Within MN12-L, KBeSb (space group P-6m2, No. 187) is found to have a hole eff. mass (directional harmonic avg.) of 0.320 m0.
Within HSE, CrB-type YGe (space group Cmcm) is found to have a V/N of 22.6 A^3/atom.
Within r²SCAN+rVV10, Ti6Sn2O (space group P-3m1, No. 164) is found to have a N(E) within ~0.2 eV of E_F of 0.848 states/eV per atom.
Within rVV10, Ga2TeSe (space group Pm, No. 6) is found to have a V/N of 28.7 A^3/atom.
Within HSE, BaFe2Se4 (space group I4/m, No. 87) (remark: not the ground state; doubtful: it includes the strain energy of another functional's geometry) is found to have a formation energy from the elements of -0.83 eV atom⁻¹.
Within GGA-PBEsol, TiIr2 (space group Cmmm, No. 65) is found to have a V/N of 14.3 A^3/atom.
Sn2GeSi5 (space group P-42m, No. 111) was studied in r²SCAN, where its average electron effective mass equals 0.14 m0.
Within r²SCAN, ThTeF2 (space group Pmmn, No. 59) (remark: without LO-TO splitting) is found to have a highest-frequency Γ mode without LO–TO splitting of 386 1/cm.
Within r²SCANh, ScGaAu2O6 (space group P2/m, No. 10) is found to have a calculated bandgap energy of 2.16 eV.
MnFe7 (space group Fm-3m, No. 225) was studied in HSE, where its N(E) within ~0.2 eV of E_F equals 0.489 states/eV per atom, its electron spin polarization in an energy window around E_F equals -48.67 % and its largest on-site spin moment equals 3.969 Bohr magnetons.
Within GGA-PBEsol, La2PdIrIn4 (space group Amm2, No. 38) is found to have a longitudinal wave speed c_L in a polycrystal of 3.674 km/s, a polycrystalline shear wave velocity of 1.764 km/s and a Debye temperature from elastic constants of 208.2 K.
ZnGeAs2 (space group R3m, No. 160) was studied in r²SCAN+rVV10, where its N(E) within ~0.2 eV of E_F equals 0.131 states/eV per atom.
SnPb3S3Se (space group Pmmm, No. 47) was studied in GGA-PBEsol, where its Hill shear modulus equals 30.94 GPa, its VRH Young's modulus equals 78.94 GPa, its maximum zone-centre vibrational frequency of the computational cell equals 202.1 1/cm, its ν_VRH equals 0.276, its longitudinal wave speed c_L in a polycrystal equals 3.686 km/s and its polycrystalline shear wave velocity equals 2.051 km/s.
Mg3Ca (space group Fm-3m) was studied in r²SCAN (remark: doubtful: the k-mesh, or the interpolation on it, may be too coarse), where its N(E) within ~0.2 eV of E_F equals 0.526 states/eV per atom and its avg. Fermi velocity v_F equals 6.744 10⁵ m/s.
Within GGA-PBEsol, In6P3As2Sb (space group P3m1, No. 156) (remark: without LO-TO splitting) is found to have a highest-frequency Γ mode without LO–TO splitting of 317 1/cm.
Within GGA-PBEsol, CdZn2STe2 (space group I-4m2) (+1.5% uniaxial strain along [001]) is found to have a calculated bandgap energy of 0.71 eV.